First-principles data

| Formula | Space group | Case | Functional | Remark | Result |
|---|---|---|---|---|---|
| the gas-phase silylation Al(CH3)2Cl + Si2Cl6 → Al(SiCl3)(CH3)2 + SiCl4 | - | - | ωB97M-V//ωB97X-D3(BJ) | - | quantum tunnelling correction factor at 100 °C from the Eckart model for the highest transition state 1; quantum tunnelling correction factor at 200 °C from the Eckart model for the highest transition state 1; quantum tunnelling correction factor at 300 °C from the Eckart model for the highest transition state 1; quantum tunnelling correction factor at 400 °C from the Eckart model for the highest transition state 1 |
| tetragonal Ti2N (dititanium nitride) | P42/mnm | Cd diffusion by exchange with a vacancy, on the Ti sublattice, in a pair with one Ti vacancy | RPBE on r2SCAN geometries | not checked against measurements; activation energies built on it missed their lab check | Em along [001] 2.32 eV; upper limit on the migration energy for diffusion in all three dimensions 2.41 eV; peak energy of the highest impurity–vacancy exchange step, measured from the most strongly bound impurity–vacancy pair 0.75 eV |
| H interstitial near where Al2O3 meets the (110) face of In0.5Ga0.5As | - | 0.3 Å into the amorphous Al2O3 from interface 2, the lower (110) face of In0.5Ga0.5As against Al2O3, bonded to 1 As at charge +1, bonded to 1 Al + 1 Ga at charge -1 | hybrid DFT (HSE06) | one site in one model; one charge is only metastable; includes a wider rearrangement of the stack; this method missed its lab check; includes rebonding | configuration-coordinate difference ΔQ between the +1 and -1 charge states 21.1 amu^½ Å |
| hydroxylated (111) face of MgO carrying 13.1 bridge-bonded OH groups per square nanometer, onto which 8.7 HCl per square nanometer have been adsorbed | - | removal of one surface atom as MgCl2(g), in-plane supercell area: 0.92 nm2 | r2SCAN+rVV10 | not checked against measurements; a rebuilt layer, which a real surface needn't reach; an upper bound | removal energy of the most easily removed site found, with surface species providing any ligands 2.71 eV |
| diffusion of the pair of substitutional P and a vacancy on Cu sites along the (112)[1-10] symmetric tilt grain boundary in θ-CuAl2 | - | - | DFT (PBEsol) | not checked against measurements; the defect's lowest form includes an antisite, and might come apart; a path might leave an antisite behind; a lower path may exist | activation energy for migration along [1-10] 1.80 eV; activation energy for migration along [11-1] 1.80 eV; migration barrier along the easiest direction, referenced to bulk 0.74 eV; migration barrier in the easiest direction minus the bulk's, plus the segregation energy 0.18 eV |
| WC | P-6m2 | interstitial Cl, Cl takes a site of C and pushes that atom out, under 1 bar of Cl2, if no compound forms | r2SCAN+rVV10 on rescaled r2SCAN geometries | not checked against measurements; the small cell strains the interstitial, raising its energy | log10 of the chlorine solubility (atoms per host atom) at 100 °C -118.8; log10 of the chlorine solubility (atoms per host atom) at 400 °C -67.9; log10 of the chlorine solubility (atoms per host atom) at 800 °C -44.2 |
| interstitial F in a non-crystalline In-Ga-Zn mixed oxide (In:Ga:Zn = 2:1:2 by moles of metal) | - | mean over 4 sites with 2 In + 1 Zn around the defect's anion | hybrid DFT (HSE06) | a learned potential made the glass; not checked against measurements; a lower hop is often missed; one hop doesn't show how mobile it is | lowest Em for one F hop, q = -1 0.85 eV |
| wurtzite ZnO | P63mc | Ir on Zn's site, charge +2, spin 1/2, about Cs symmetry, nucleus: Ir with 5 O at 1.92 to 2.07 Å, part of the defect and with the most spin | hybrid DFT (HSE06) | sensitive to the k-mesh | Voronoi spin population of the atom 0.640 electrons; PAW-sphere s spin population of the atom 0.050 electrons; PAW-sphere p spin population of the atom 0.013 electrons; atomic d spin population ρd (PAW sphere) 0.581 electrons; atomic f spin population ρf (PAW sphere) 0.001 electrons |